First-principles data

When MgSnSb2 [I-42d] (temperature: 900, bands: hse06, carriers: holes, doping: 19) is calculated with phonons at Γ and the response to a field (r²SCAN), the low-frequency dielectric constant used as input to AMSET is 13.8 and the effective polar optical phonon energy ħω_po is 24 meV.
We ran phonons at Γ and the response to a field (r²SCAN+rVV10) on Ba2AuP [Fm-3m, no. 225] (temperature: 600, bands: hse06, carriers: electrons, doping: 19) and found that its low-frequency dielectric constant used as input to AMSET is 31.5 and its effective polar optical phonon energy ħω_po is 26 meV.
When CuSbTe2 [Pnma, no. 62] (temperature: 600, bands: hse06, carriers: holes, doping: 19) is calculated with phonons at Γ and the response to a field (r²SCAN+rVV10), the low-frequency dielectric constant used as input to AMSET is 37.6 and the effective polar optical phonon energy ħω_po is 12 meV.
We ran phonons at Γ and the response to a field (r²SCAN) on CaLa2CeN4 [C2/m] (temperature: 600, bands: hse06, carriers: electrons, doping: 19) and found that its low-frequency dielectric constant used as input to AMSET is 190.6 and its effective polar optical phonon energy ħω_po is 59 meV.
When MgCd3Sb8 [C222, no. 21] (temperature: 300, bands: hse06, carriers: holes, doping: 19) is calculated with phonons at Γ and the response to a field (r²SCAN+rVV10), the low-frequency dielectric constant used as input to AMSET is 22.7 and the effective polar optical phonon energy ħω_po is 11 meV.
We ran phonons at Γ and the response to a field (r²SCAN) on La6MoO12 [R-3, no. 148] and found that its low-frequency dielectric constant used as input to AMSET is 31.5 and its effective polar optical phonon energy ħω_po is 64 meV.
We ran phonons at Γ and the response to a field (r²SCAN) on half-Heusler ZrIrAs (temperature: 300, bands: hse06, carriers: holes, doping: 19) and found that its low-frequency dielectric constant used as input to AMSET is 22.3 and its effective polar optical phonon energy ħω_po is 27 meV.
When CdSb2 [I4_122, no. 98] (temperature: 300, carriers: holes, doping: 19) is calculated with phonons at Γ and the response to a field (r²SCAN+rVV10), the low-frequency dielectric constant used as input to AMSET is 26.5 and the effective polar optical phonon energy ħω_po is 9 meV.
When FeAsP [Pmn2_1, no. 31] (temperature: 900, bands: hse06, carriers: holes, doping: 19) is calculated with phonons at Γ and the response to a field (r²SCAN), the low-frequency dielectric constant used as input to AMSET is 33.1 and the effective polar optical phonon energy ħω_po is 48 meV.
We ran phonons at Γ and the response to a field (r²SCAN+rVV10) on Te8S [C2, no. 5] (temperature: 900, bands: hse06, carriers: electrons, doping: 19) and found that its low-frequency dielectric constant used as input to AMSET is 36.8 and its effective polar optical phonon energy ħω_po is 13 meV.
We ran phonons at Γ and the response to a field (r²SCAN+rVV10) on PbPtSe3 [Pnma, no. 62] (temperature: 600, bands: hse06, carriers: electrons, doping: 19) and found that its low-frequency dielectric constant used as input to AMSET is 31.7 and its effective polar optical phonon energy ħω_po is 10 meV.
We ran phonons at Γ and the response to a field (r²SCAN) on Li2Ti2CoIrSi2 [I-42d] (temperature: 900, bands: hse06, carriers: holes, doping: 19) and found that its low-frequency dielectric constant used as input to AMSET is 32.3 and its effective polar optical phonon energy ħω_po is 40 meV.
When CdTe2 [Pbca] (temperature: 600, bands: hse06, carriers: holes, doping: 19) is calculated with phonons at Γ and the response to a field (r²SCAN+rVV10), the low-frequency dielectric constant used as input to AMSET is 20.4 and the effective polar optical phonon energy ħω_po is 14 meV.
When Li2BaGeSe4 [I-42m, no. 121] (temperature: 300, bands: hse06, carriers: holes, doping: 19) is calculated with phonons at Γ and the response to a field (r²SCAN+rVV10), the low-frequency dielectric constant used as input to AMSET is 9.1 and the effective polar optical phonon energy ħω_po is 27 meV.
When LaY3Rh3PtSbTe3 [R3m, no. 160] (temperature: 600, bands: hse06, carriers: holes, doping: 19) is calculated with phonons at Γ and the response to a field (r²SCAN+rVV10), the low-frequency dielectric constant used as input to AMSET is 20.8 and the effective polar optical phonon energy ħω_po is 21 meV.
We ran phonons at Γ and the response to a field (r²SCAN+rVV10) on AgCd2GaTe4 [I-42m] (temperature: 300, bands: hse06, carriers: electrons, doping: 19) and found that its low-frequency dielectric constant used as input to AMSET is 11.2 and its effective polar optical phonon energy ħω_po is 20 meV.